DFT results

tetragonal Al$_{4}$RuSc$_{5}$ (P4/mmm, No. 123) / optPBE-vdW / calculated band gap: 0.00 eV
tetragonal PdPt$_{4}$Ti$_{5}$ (P4/mmm, No. 123) / EAM (force field) / elastic constant C44: 55.31 GPa / Poisson's ratio (Hill average): 0.396 / longitudinal speed of sound in a polycrystal: 4.135 km/s / transverse speed of sound in a polycrystal: 1.716 km/s / elastic Debye temperature: 228.4 K
LuAlLa6O2 (Pmma) / MACE-MPA-0 (machine-learned potential) / bulk modulus: 59 GPa
NbRu2RhAl2 (P4mm), (110) surface, 8.6 Å film / DFT-LDA / calculated band gap: 0.00 eV
LaY4Ag (P4/mmm) / mBEEF / density of states within about 0.2 eV of the Fermi level: 1.616 states/eV per atom
monoclinic GaBa$_{2}$Te$_{4}$ (P2$_{1}$/m, No. 11), neutral H interstitial defect, relative to the pure elements, supercell of 28 atoms / r2SCAN+D3(BJ)-ATM (remark: doubtful: it includes the strain energy of another functional's geometry) / defect formation energy: 1.06 eV
monoclinic In$_{2}$Bi$_{2}$Te$_{5}$S (Pm, No. 6) / SCAN+rVV10 / energy of formation: -0.26 eV/atom
tetragonal GaFeZr$_{4}$ (P4/mcc, No. 124) / r2SCAN+rVV10 / density of states within about 0.4 eV of the Fermi level: 1.109 states/eV per atom
monoclinic AuPdV (C2/c, No. 15) / r²SCAN / calculated band gap: 0.00 eV
monoclinic Bi$_{3}$PS$_{3}$ (P2$_{1}$/m, No. 11), neutral Bi on the P site, relative to the pure elements, supercell of 28 atoms / GGA-PBEsol / defect formation energy: 0.83 eV
K2MnGeF6 (R-3), (10-10) surface, 3.5 Å film / GGA-PBEsol / ionization energy: 4.46 eV
rhombohedral W$_{2}$NbTaC$_{3}$ (R3m, No. 160), Si substitutional on C (site 3 of 3), 1 out of 12 / HISS / density of states within about 0.4 eV of the Fermi level: 0.327 states/eV per atom
HfZrW2C4 (C2/m), (010) surface, 4.7 Å film / GGA-PBEsol / surface energy: 3.26 J/m2
Ir5InAl4 (P4/mmm), Tl substituting for In, 1 in 4 / r²SCAN / lattice constant a: 2.983 Å / lattice constant c: 15.92 Å / mean distance from the doped site to its 12 nearest neighbours: 2.927 Å / change in volume per atom: 0.419 %
monoclinic sodium carbodiimide (C2/m, No. 12), (010) surface plane, 9.9 Å thick film / GGA-PBEsol / ionization energy: 4.42 eV
rhombohedral GeSb$_{2}$Se$_{2}$Te$_{2}$ (R$\bar{3}$m, No. 166), (10$\bar{1}$1) surface plane, 3.5 Å thick film / GGA-PBEsol / work function: 4.79 eV